Simulation summary

At the DFT-r2SCAN level, AlThSbO6 [P312] shows a calculated least direct gap of 4.84 eV and a calculated band gap with spin-orbit coupling of 4.52 eV.
At the DFT-HSE06 level, barium silver fluoride (BaAgF6) [P-1] shows a calculated least direct gap of 2.26 eV.
According to DFT-HSE06, rhodium iridium tantalum oxide (RhIrTaO6) [P42nm] has a calculated least direct gap of 0.90 eV.
At the DFT-HSE06 level, thallium yttrium telluride (TlYTe2) [R-3m] shows a calculated least direct gap of 1.90 eV, a calculated band gap with spin-orbit coupling of 0.88 eV and a calculated least direct gap with spin-orbit coupling of 1.71 eV.
At the DFT-HSE06 level, CuCrTeO6 [P42nm] shows a calculated least direct gap of 0.96 eV.
At the DFT-HSE06 level, sodium vanadium fluoride (Na2VF6) [C2/m] shows a calculated least direct gap of 3.29 eV.
According to DFT-HSE06, ErPO4 [I41/amd] (remark: 4f levels left out) has a calculated least direct gap of 8.09 eV.
At the DFT-HSE06 level, C28H32NiP2S2 [P-1] shows a calculated least direct gap of 3.29 eV and a calculated band gap with spin-orbit coupling of 3.29 eV.
According to DFT-HSE06, thallium indium uranium iodide (TlIn2UI6) [R3] has a calculated least direct gap of 2.81 eV.
At the DFT-HSE06 level, cesium sodium niobium fluoride (CsNaNbF6) [P-31c] shows a calculated least direct gap of 2.41 eV.
At the DFT-r2SCAN level, Cu2B2SeS3 [C2] shows a calculated least direct gap of 1.80 eV.
According to DFT-HSE06, Sr6Bi3P [P21/c] has a calculated least direct gap of 0.85 eV, a calculated band gap with spin-orbit coupling of 0.55 eV and a calculated least direct gap with spin-orbit coupling of 0.55 eV.
According to DFT-r2SCAN, sodium plutonium fluoride (Na2PuF6) [Immm] has a calculated least direct gap of 1.43 eV and a calculated band gap with spin-orbit coupling of 1.32 eV.
According to DFT-HSE06, RbHg(HF2)F4 [P-1] has a calculated least direct gap of 2.72 eV, a calculated band gap with spin-orbit coupling of 2.77 eV and a calculated least direct gap with spin-orbit coupling of 2.78 eV.
According to DFT-HSE06, C10H28Cl4P4Si [P-1] has a calculated least direct gap of 4.60 eV and a calculated band gap with spin-orbit coupling of 4.53 eV.
At the DFT-HSE06 level, K2PdBr4F2 [C2/m] shows a calculated least direct gap of 2.07 eV and a calculated band gap with spin-orbit coupling of 1.37 eV.
According to DFT-HSE06, K3Pr2TmTe6 [C2/m] (remark: 4f levels left out) has a calculated least direct gap of 2.48 eV, a calculated band gap with spin-orbit coupling of 1.60 eV and a calculated least direct gap with spin-orbit coupling of 2.36 eV.
At the DFT-HSE06 level, C15H18O3 [C2] shows a calculated least direct gap of 3.09 eV and a calculated band gap with spin-orbit coupling of 3.06 eV.
According to DFT-HSE06, LiFeAs2O7 [C2] has a calculated least direct gap of 4.32 eV.
According to DFT-HSE06, Na2PuGeSe4 [P2/m] has a calculated least direct gap of 0.72 eV.
At the DFT-HSE06 level, scandium titanium oxide (ScTiO3) [R-3] shows a calculated least direct gap of 2.36 eV.
At the DFT-HSE06 level, CsSrCrS4 [P21/m] shows a calculated least direct gap of 0.92 eV.
According to DFT-HSE06, La6CoGe2S14 [P3] has a calculated least direct gap of 2.85 eV.
At the r2SCAN+rVV10 level, cesium lithium strontium chloride (Cs2LiSrCl5) [Cmc21] shows a calculated least direct gap of 5.56 eV.
At the DFT-r2SCAN level, uranium vanadium selenide (UVSe3) [Pnma] shows a calculated least direct gap of 0.23 eV and a calculated band gap with spin-orbit coupling of 0.18 eV.
According to DFT-HSE06, barium calcium telluride (Ba2CaTe3) [P-3m1] has a calculated least direct gap of 2.83 eV, a calculated band gap with spin-orbit coupling of 1.90 eV and a calculated least direct gap with spin-orbit coupling of 2.58 eV.
According to DFT-HSE06, rubidium calcium hydride (Rb3Ca2H7) [I4/mmm] has a calculated least direct gap of 4.36 eV and a calculated band gap with spin-orbit coupling of 4.36 eV.
At the DFT-HSE06 level, C10H8Cl2N2OPb [C2] shows a calculated least direct gap of 3.13 eV, a calculated band gap with spin-orbit coupling of 3.02 eV and a calculated least direct gap with spin-orbit coupling of 3.09 eV.
At the DFT-HSE06 level, Li2C6H4O8S2·2H2O [P-1] shows a calculated least direct gap of 4.18 eV and a calculated band gap with spin-orbit coupling of 4.18 eV.
At the r2SCAN+rVV10 level, C12H12BiBr3N2 [P-1] shows a calculated least direct gap of 3.25 eV and a calculated band gap with spin-orbit coupling of 2.94 eV.
At the DFT-HSE06 level, LiICl6 [C2/m] shows a calculated least direct gap of 3.07 eV, a calculated band gap with spin-orbit coupling of 2.58 eV and a calculated least direct gap with spin-orbit coupling of 2.76 eV.
According to DFT-HSE06, sodium silver fluoride (NaAg4F7) [P1] has a calculated least direct gap of 1.82 eV.